Calculated properties

Compound; Symmetry; Theory; Calculated band gap [eV]
Ta2NbC3; C2/m; r2SCAN; 0.00